{"compound": "gas-phase reaction HfH(NMe2)3 → Hf(NMe2)3 + H", "method": "a collision-limit estimate on ωB97M-V//PBE0-D3(BJ)", "remark": "not checked against measurements", "common logarithm of an upper bound on the high-pressure-limit rate constant in s⁻¹ at 200 °C": -22.4, "common logarithm of an upper bound on the high-pressure-limit rate constant in s⁻¹ at 300 °C": -15.6, "common logarithm of an upper bound on the high-pressure-limit rate constant in s⁻¹ at 400 °C": -10.8}
{"compound": "CH4 on Ir(211)", "method": "optB88-vdW//rev-vdW-DF2", "remark": "the same calculation in rev-vdW-DF2 missed its lab check", "E_ads (negative if bound) [eV]": -0.22}
{"compound": "monoclinic HfO2 (P21/c) missing 3.12% of its O atoms, with the resulting vacancies uncompensated", "system": "epitaxially matched to polar-phase (111) at +2% in-plane biaxial strain, oriented to minimize its own energy, Hf32O62 cell", "method": "LDA", "remark": "not checked against measurements", "smallest pseudocubic lattice constant [Å]": 4.872, "intermediate pseudocubic lattice constant [Å]": 5.037, "longest pseudocubic axis [Å]": 5.259}
{"compound": "Ni(CH2CHCH2)Cp adsorbed on Al/Ni-terminated NiAl(110) precovered with 12.8 Al per nm²", "system": "slab area 0.94 × 10⁻¹⁴ cm² per cell", "method": "rev-vdW-DF2", "closest Ni(ads)–Al(surf) contact [Å]": 2.66, "maximum Ni-C bond length within the adsorbate [Å]": 2.21, "d_max(C-C) within the adsorbate [Å]": 1.44}
{"compound": "amorphous indium gallium zinc oxide with an atomic ratio of In:Ga:Zn = 3:1:1", "system": "O atom (bonded to 2 In, 1 Ga and 1 Zn; 4.00 Å from the defect) at interstitial H (charge -1; as a hydroxyl; nearest metals In at 2.4 Å, In at 2.5 Å, In at 2.9 Å, Ga at 2.9 Å and Ga at 3.3 Å)", "method": "HSE06 on r2SCAN geometries", "remark": "such values missed their lab check; a learned potential made the glass; metals trap two of the electrons, and in HSE06 such forms are almost never as stable as charge +1", "¹⁷O quadrupolar coupling constant C_Q [MHz]": 2.53}
{"compound": "V_O near the SiO2/Si(001) interface, model 2", "system": "5.0 Å into the amorphous SiO2 from interface 1, total charge +1, reaction: Si-H-Si → Si-Si + H on a nearby anion", "method": "r2SCAN", "remark": "one path at one site in one model; the products have a lower arrangement; not checked against measurements", "activation energy for the reverse reaction, Ea,r [eV]": 1.21, "reaction energy (negative = exothermic) [eV]": 1.23}
{"compound": "amorphous indium gallium zinc oxide with an atomic ratio of In:Ga:Zn = 1:1:2", "system": "Ga atom (neighbours O at 1.84, 1.87 and 1.88 Å; H at 1.56 Å; nearest metal Zn at 2.94 Å; 1.56 Å from the defect) at interstitial H (charge -1; as H on metal; nearest metals Ga at 1.6 Å, Ga at 2.4 Å, In at 2.4 Å, Zn at 2.5 Å and Zn at 3.2 Å)", "method": "HSE06 ΔSCF on r2SCAN geometries", "remark": "not checked against measurements; a learned potential made the glass; usually not the lowest form at this charge; without the cell's charged background, about 0.2 eV higher per unit of positive charge", "ΔBE(Ga 2p) relative to the Ga mean in the defect-free film [eV]": -0.37}
{"compound": "polar orthorhombic (Pca21) Hf0.5Zr0.5O2 with Cd on 9.38% of the cation sites and compensating vacancies on 4.69% of the O sites", "system": "stress-free, one quasi-random Zr15Hf14Cd3O61 cell, single domain, axis 1 the long one and 3 along the polarization as counted from fluorite", "method": "PBEsol", "remark": "not checked against measurements; the polar phase is strongly distorted; a more distorted form of the stress-free polar phase is lower", "elastic stiffness C44 [GPa]": 54, "elastic stiffness C55 [GPa]": 48, "elastic stiffness C66 [GPa]": 67}
{"compound": "Sn-doped anatase TiO2 (3 Sn replacing Ti per 8 f.u.)", "system": "space group P2, single quasi-random configuration, relaxed stress-free cell, referred to ideal anatase axes with a ≤ b", "method": "PBEsol on r2SCAN+rVV10 geometries", "remark": "not checked against measurements", "avg. O Born effective charge (BEC, aa component) [e]": -2.70, "site-averaged b-axis Born effective charge of oxygen [e]": -2.70, "mean Z*cc(O) [e]": -2.46}
{"compound": "bare Mo(110) surface", "system": "reaction MoOF4 → MoF4* + O* at a full inhibitor layer of aniline (bound by aniline → C6H6N* + ½ H2; 2.6 per nm²), 1.54 nm² of surface per supercell", "method": "optB88-vdW//r2SCAN+rVV10", "remark": "not checked against measurements", "reaction energy from the separated reactants to the adsorbed products [eV]": -1.17}
{"compound": "SiH4/aminated m-HfO2(001) (3.8 μ-NH2 and 3.8 μ-OH per nm²)", "system": "not dissociated, surface concentration 0.95E14 cm-2", "method": "ωB97M-V//r2SCAN+rVV10", "remark": "not checked against measurements; the surface is metastable, as it has a lower form", "adsorption energy E_ads (negative = exothermic) [eV]": -0.38}
{"compound": "bare Cu(111) surface", "system": "reaction [C2H3O2]* + Ta(NMe2)5 → NMe2* + [C2H3O2]Ta(NMe2)4* (Ta(NMe2)5 = pentakis(dimethylamido)tantalum) at a full inhibitor layer of acetic acid (bound by AcOH → C2H3O2* + ½ H2; 6.7 per nm²), less one molecule per cell,, 1.48 nm² of surface per supercell", "method": "optB88-vdW//r2SCAN+rVV10", "remark": "not checked against measurements; a surface atom is drawn up, over an unknown barrier; from a constrained structure, not a true saddle; the constraint may raise the top", "apparent activation energy relative to the separated reactants [eV]": 0.51, "Ea from the adsorbed state [eV]": 1.56}
{"compound": "Si36N22C28H54 model of a-SiCN:H at 39 at% H", "system": "reaction Si-H + HF → Si-F + H2 of one molecule with one Si-H bond, attack at Si bearing 1 H and 3 C, leaving H attached to 1 Si, one 1.49 Å bond chosen as representative", "method": "rev-vdW-DF2 on r2SCAN+rVV10 geometries", "remark": "the same calculation in r2SCAN+rVV10 missed its lab check on reaction energies; the glass is a bond-switching model", "reaction energy (relative to the gas-phase molecule and pristine glass, by-product in the gas phase, negative if exothermic) [eV]": -1.40}
{"compound": "Pca21-phase ZrO2 doped with 12.5% Gd and 6.25% Ti (cation-site basis) and containing 3.12% compensating O vacancies (O-site basis)", "system": "no applied stress, one SQS realization with cell contents Zr26Gd4Ti2O62", "method": "HSE06", "remark": "not checked against measurements; the polar phase is strongly distorted", "direction-averaged optical permittivity": 4.62}
{"compound": "(0001) surface of wurtzite CoO bearing 5.7 bridging OH groups per square nanometre, representing cobalt native oxide", "system": "reaction HfCl4 → HfCl3* + Cl* at a full inhibitor layer of butanethiol (bound by BuSH + OH* → C4H9S* + H2O; 5.7 per nm²), lateral cell area 1.40 nm², under 10 Pa of gas", "method": "transition-state theory on optB88-vdW//r2SCAN+rVV10", "remark": "not checked against measurements; a structure isn't fully relaxed; from a constrained structure, not a true saddle; the final products' energy is unknown; this method nearly closes the oxide's gap; with estimated vibrations", "log10 of the site-normalized net reaction rate in s⁻¹ at 150 °C, with competing channels neglected": -36.9, "log10 of the site-normalized net reaction rate in s⁻¹ at 250 °C, with competing channels neglected": -30.0, "log10 of the site-normalized net reaction rate in s⁻¹ at 350 °C, with competing channels neglected": -25.3}
{"compound": "7 atomic layers of Ta-terminated rocksalt TaN(111) between Os2Al3-type Ru2Al3(110) leads", "system": "bottom layer first, near-coincidence cell with 4, 15 and 4 surface unit cells, strain no more than 3.2%, twist angles between neighbouring crystals' close-packed directions θ1 = 11°, θ2 = 11°", "method": "RPBE", "remark": "the same calculation in r2SCAN missed its lab check; an idealized interface", "interfacial work of adhesion, TaN to upper Ru2Al3 [J m-2]": 3.96}
{"compound": "amorphous indium gallium zinc oxide with an atomic ratio of In:Ga:Zn = 1:2:1", "system": "O atom (bonded to 1 In, 1 Ga and 2 Zn; 3.16 Å from the defect) at an O vacancy (charge 0; the missing O was bonded to 1 In, 2 Ga and 1 Zn; nearest metals Ga at 1.6 Å, In at 1.6 Å, Zn at 1.9 Å, Ga at 3.2 Å and Ga at 3.2 Å)", "method": "r2SCAN", "remark": "such values missed their lab check; a learned potential made the glass; includes a lasting rearrangement of the glass", "¹⁷O quadrupolar coupling constant C_Q [MHz]": 2.13, "quadrupolar asymmetry": 0.49}
{"compound": "interstitial O in amorphous In-Ga-Zn oxide (In:Ga:Zn = 3:1:2)", "system": "at a site where it rests at charge 0 as a peroxide ion, with O bonded to Ga at 1.89 Å, In at 2.25 Å, and O bonded to In at 2.29 Å, In at 2.31 Å", "method": "r2SCAN", "remark": "a learned potential made the glass; not checked against measurements, and a related check on crystals missed; a single hole may be bound too weakly; one site in one model; a lower form of another sort isn't counted", "acceptor level (0/1-) below Ec [eV]": -0.16, "acceptor level (0/1-) above Ev [eV]": 1.24}
{"compound": "InGaZnO4 (R3m) with Tl on 25% of the In sites (3.1×10²¹ cm⁻³)", "system": "crystal with Ga and Zn in separate layers, periodic array of neutral dopants, at the undoped r2SCAN lattice, no spin-orbit coupling", "method": "r2SCAN", "remark": "the same calculation in HSE06 missed its lab check", "theoretical doping-induced band gap change between the host-like band edges [eV]": -0.256}
{"compound": "amorphous SiO2 surface bearing 1.4 free OH groups per square nanometer", "system": "etch step (*O)3SiF + HF(g) + H2O(g) → (*O)2SiF2 + *OH + H2O(g) (HF breaking the Si-O back bond, with H2O as the proton's relay), Si site, starting coordination 1 F (1.58 Å) + 3 O (1.62, 1.64, 1.66 Å), rupture of the 1.66 Å bond, lateral cell area 1.45 nm²", "method": "r2SCAN+rVV10", "remark": "one patch of a glass that a learned potential made; one site of one small amorphous model; the surface is metastable, as it has a lower form; so low a frequency is only rough", "transition-state imaginary frequency ν‡ (lower limit) [cm⁻¹]": 121}
{"compound": "SnS-structured monolayer GeSe", "system": "biaxially strained by +4%, initialized in a polar state and then relaxed", "method": "PBEsol", "remark": "not checked against measurements", "valence band maximum with respect to the top-surface vacuum level [eV]": -4.915, "conduction band edge with respect to the vacuum level above the slab [eV]": -3.714}
{"compound": "bare TiN(100)", "system": "reaction InCp → C5H4In* + H* (by C-H scission, on the surface's metal atoms; InCp = (cyclopentadienyl)indium), 1.16 nm² cell", "method": "rev-vdW-DF2//r2SCAN+rVV10", "remark": "r2SCAN+rVV10 missed its lab check on barriers; its electronic state is in doubt", "Ea from the adsorbed state [eV]": 1.65, "apparent activation energy relative to the separated reactants [eV]": 0.99}
{"compound": "amorphous indium gallium zinc oxide with an atomic ratio of In:Ga:Zn = 5:1:3", "system": "O atom (bonded to 2 In and 2 Zn; 3.65 Å from the defect) at an O vacancy holding one H (charge -1; as H on metal; the missing O was bonded to 1 Ga and 2 Zn; nearest metals In at 1.6 Å, In at 1.8 Å, Zn at 1.9 Å, Zn at 3.5 Å and In at 3.6 Å)", "method": "HSE06 on r2SCAN geometries", "remark": "such values missed their lab check; a learned potential made the glass; it may ionize in a larger cell; metals trap two of the electrons, and in HSE06 such forms are almost never as stable as charge +1", "¹⁷O quadrupolar coupling constant C_Q [MHz]": 0.92}
{"compound": "the gas-phase reaction SiH3OC(CF3)(CHC(CF3)(O)) → Hhfac + SiH2", "system": "Hhfac: hexafluoroacetylacetone (enol)", "method": "CCSD(T)//PBE0-D3(BJ)", "remark": "not checked against measurements", "enthalpy change for the reaction at 298 K [kJ/mol]": 278.1}